Computed values

Crystal, System, Method, Remark, Cu kinetic energy perpendicular to the surface at 126.94 fs [eV], Cu kinetic energy perpendicular to the surface at 162.9 fs [eV]
clean Cu(111) surface after addition of 4.6 F/nm², "recoil ejection of Cu from the surface, 0 K, 0.66 nm² cell, one trajectory: Cu kicked outward along the normal with 5.57 eV, 9 Cu-Cu and 1 Cu-F bonds to the surface, 1.45 Å below the topmost atom", r²SCAN molecular dynamics, "may be off, as the trajectory didn't conserve energy well", 0.83, 0.56